VSbO4 (space group Cc) / r2SCAN+rVV10 / static k value: 39
monoclinic Be(N3)Cl (space group P2/c) / r2SCAN+rVV10 / static k value: 5
orthorhombic Li3SbS4 (space group Pmn2_1) / r²SCAN / static k value: 6
triclinic Y2ZrO5 (space group P-1) / LDA / static k value: 17